Calculated properties

tetragonal Pt5PbSi (space group P4/mmm, tetragonal) was studied in r2SCAN meta-GGA, where its room-temperature resistivity equals 23.0 uOhm cm.
tetragonal pentatantalum trisilicide was studied in r2SCAN meta-GGA, where its room-temperature resistivity equals 23.0 uOhm cm. Experiment gives it a resistivity of 108 μΩ cm.